Computed values

free-standing 2H-MoS2 monolayer with an adsorbed Ru atom; r²SCAN+rVV10 (remark: not checked against measurements); neutral defect formation energy (hcp ruthenium reference) 3.82 eV